First-principles data

Within LAK on r2SCAN geometries, an O atom (bonded to 1 Ga and 3 Zn; 2.39 Å from the defect) at interstitial H (charge -1; as H on metal; nearest metals Ga at 1.7 Å, Ga at 1.8 Å, Zn at 2.7 Å, Zn at 3.0 Å and Ga at 3.1 Å) in a-GaZnO (Ga:Zn = 2:1) (remark: such values missed their lab check; a learned potential made the glass; usually not the lowest form at this charge) is found to have a quadrupole coupling C_Q of ¹⁷O of 1.89 MHz.
Within LAK on r2SCAN geometries, an O atom (bonded to 2 Ga and 1 Zn; 3.39 Å from the defect) at interstitial H (charge +1; as a hydroxyl; nearest metals Ga at 2.5 Å, Ga at 2.5 Å, Ga at 2.8 Å, Ga at 2.8 Å and In at 3.0 Å) in amorphous 1:4:1 indium-gallium-zinc oxide (remark: such values missed their lab check; a learned potential made the glass) is found to have a quadrupole coupling C_Q of ¹⁷O of 3.87 MHz.
Within LAK on r2SCAN geometries, an O atom (bonded to 1 Ga and 2 Zn; 2.77 Å from the defect) at an O vacancy holding one H (charge +1; as H on metal; the missing O was bonded to 1 Ga and 2 Zn; nearest metals Ga at 1.7 Å, Zn at 2.0 Å, Zn at 2.2 Å, Zn at 2.9 Å and Zn at 3.8 Å) in a-GaZnO (Ga:Zn = 1:1) (remark: such values missed their lab check; a learned potential made the glass) is found to have a quadrupole coupling C_Q of ¹⁷O of 4.95 MHz.
An O atom (bonded to 2 In and 1 Ga; 2.58 Å from the defect) at an O vacancy with one H 2.7 Å away (charge -1; as H on metal; the missing O was bonded to 1 In and 3 Zn; the metals nearest to the vacant site are In at 1.4 Å, Zn at 2.2 Å, Zn at 2.4 Å, Zn at 3.0 Å and In at 3.2 Å) in a-InGaZnO₄ was studied in r²SCAN (remark: such values missed their lab check; a learned potential made the glass; metals trap two of the electrons, and in HSE06 such forms are almost never as stable as charge +1; includes a lasting rearrangement of the glass), where its quadrupole coupling C_Q of ¹⁷O equals 3.54 MHz and its field-gradient asymmetry η equals 0.65.
Within LAK on r2SCAN geometries, an O atom (bonded to 2 In and 2 Ga; 3.83 Å from the defect) at an O vacancy holding two H (charge +2; as one H on metal and a hydroxyl; the missing O was bonded to 3 Ga; nearest metals Ga at 1.9 Å, Ga at 1.9 Å, Ga at 3.1 Å, Ga at 3.8 Å and Ga at 3.9 Å) in a-InGaO (In:Ga = 1:5) (remark: such values missed their lab check; a learned potential made the glass) is found to have a quadrupole coupling C_Q of ¹⁷O of 1.76 MHz.
Within r2SCAN with semicore states, an O atom (bonded to 3 Ga at 1.84 to 1.94 Å) (the 2nd highest in coupling of 3 such) in a-Ga₂O₃ (undefected host, quenched structure no. 5) (remark: such values missed their lab check; a learned potential made the glass) is found to have a quadrupole coupling C_Q of ¹⁷O of 4.21 MHz.
An O atom (bonded to 1 In, 1 Ga and 1 Zn; 2.62 Å from the defect) at interstitial H (charge -1; as H on metal; nearest metals Ga at 1.8 Å, Zn at 1.8 Å, Zn at 2.8 Å, In at 2.9 Å and Ga at 3.1 Å) in amorphous In-Ga-Zn oxide (In:Ga:Zn = 1:3:2) was studied in r²SCAN (remark: such values missed their lab check; a learned potential made the glass; usually not the lowest form at this charge), where its quadrupole coupling C_Q of ¹⁷O equals 5.41 MHz and its field-gradient asymmetry η equals 0.26.
Within HSE06 on r2SCAN geometries, an O atom (bonded to 2 In and 2 Zn; 3.18 Å from the defect) at an O vacancy holding two H (charge +2; as one H on metal and a hydroxyl; the missing O was bonded to 2 In and 2 Zn; nearest metals Zn at 2.2 Å, In at 2.2 Å, Zn at 2.3 Å, In at 2.6 Å and In at 2.9 Å) in a-InZnO (In:Zn = 2:1) (remark: such values missed their lab check; a learned potential made the glass; includes a lasting rearrangement of the glass) is found to have a quadrupole coupling C_Q of ¹⁷O of 1.42 MHz.
Within r²SCAN, an O atom (bonded to 4 Zn; 2.71 Å from the defect) at an O vacancy holding two H (charge +2; as one H on metal and a hydroxyl; the missing O was bonded to 1 Ga and 3 Zn; nearest metals Ga at 1.7 Å, Zn at 2.3 Å, Zn at 2.8 Å, Zn at 3.0 Å and Zn at 3.4 Å) in a-GaZnO (Ga:Zn = 1:2) (remark: such values missed their lab check; a learned potential made the glass; the sign means little, as η is near 1) is found to have a quadrupole coupling C_Q of ¹⁷O of 1.17 MHz and a field-gradient asymmetry η of 0.93.
Within HSE06 on r2SCAN geometries, an O atom (bonded to 2 In and 2 Ga; to 1 In and 2 Ga without the defect; 3.56 Å from the defect) at an O vacancy holding one H (charge -1; as H on metal; the missing O was bonded to 3 In and 1 Ga; nearest metals Ga at 1.9 Å, In at 2.4 Å, In at 2.6 Å, In at 2.7 Å and In at 3.1 Å) in amorphous In-Ga oxide (In:Ga = 1:1) (remark: such values missed their lab check; a learned potential made the glass; it may ionize in a larger cell; metals trap two of the electrons, and in HSE06 such forms are almost never as stable as charge +1; includes a lasting rearrangement of the glass) is found to have a quadrupole coupling C_Q of ¹⁷O of -3.92 MHz.
Within HSE06 on r2SCAN geometries, an O atom (of a hydroxyl; neighbours Zn at 1.98 Å (which has 4 O), In at 2.23 Å (6 O); H at 0.980 Å; 0.98 Å from the defect) at interstitial H (charge -1; as a hydroxyl; nearest metals Zn at 2.4 Å, Zn at 2.5 Å, In at 2.7 Å, In at 3.0 Å and Zn at 3.1 Å) in amorphous 5:1:3 indium-gallium-zinc oxide (remark: such values missed their lab check; a learned potential made the glass; it may ionize in a larger cell; metals trap two of the electrons, and in HSE06 such forms are almost never as stable as charge +1) is found to have a quadrupole coupling C_Q of ¹⁷O of -6.08 MHz and a field-gradient asymmetry η of 0.29.
An O atom (bonded to 1 In and 3 Zn; 3.02 Å from the defect) at an O vacancy with one H 3.4 Å away (charge -1; as H on metal; the missing O was bonded to 3 In and 1 Zn; the metals nearest to the vacant site are In at 1.7 Å, Zn at 2.0 Å, Zn at 2.2 Å, Zn at 2.7 Å and Zn at 3.0 Å) in a-InZnO (In:Zn = 1:3) was studied in HSE06 on r2SCAN geometries (remark: such values missed their lab check; a learned potential made the glass; it may ionize in a larger cell; metals trap two of the electrons, and in HSE06 such forms are almost never as stable as charge +1), where its quadrupole coupling C_Q of ¹⁷O equals -2.52 MHz.
An O atom (bonded to 1 In, 1 Ga and 1 Zn; 3.23 Å from the defect) at interstitial H (charge -1; as H on metal; nearest metals Ga at 1.7 Å, In at 2.2 Å, Ga at 2.8 Å, Zn at 2.9 Å and In at 3.0 Å) in amorphous 2:3:1 indium-gallium-zinc oxide was studied in r²SCAN (remark: such values missed their lab check; a learned potential made the glass; usually not the lowest form at this charge; includes a lasting rearrangement of the glass; the sign means little, as η is near 1), where its quadrupole coupling C_Q of ¹⁷O equals -5.07 MHz and its field-gradient asymmetry η equals 0.97.
Within LAK on r2SCAN geometries, an O atom (bonded to 3 In and 1 Ga at 1.86 to 2.45 Å) in a-InGaO (In:Ga = 3:1) (undefected host, quenched structure no. 7) (remark: such values missed their lab check; a learned potential made the glass) is found to have a quadrupole coupling C_Q of ¹⁷O of 2.32 MHz.
An O atom (bonded to 2 In and 2 Zn; 2.90 Å from the defect) at an O vacancy with two H 4.1 and 4.2 Å away (charge 0; as two H on metals; the missing O was bonded to 4 In; the metals nearest to the vacant site are In at 2.3 Å, In at 2.6 Å, In at 2.6 Å, In at 2.8 Å and Zn at 3.0 Å) in amorphous In-Zn oxide (In:Zn = 1:2) was studied in HSE06 on r2SCAN geometries (remark: such values missed their lab check; a learned potential made the glass), where its quadrupole coupling C_Q of ¹⁷O equals -2.02 MHz.
Within LAK on r2SCAN geometries, an O atom (bonded to 3 Ga; 2.89 Å from the defect) at interstitial H (charge +1; as a hydroxyl; nearest metals Ga at 2.3 Å, Ga at 2.5 Å, Ga at 2.6 Å, In at 2.8 Å and In at 2.9 Å) in a-InGaO (In:Ga = 1:2) (remark: such values missed their lab check; a learned potential made the glass) is found to have a quadrupole coupling C_Q of ¹⁷O of 5.46 MHz.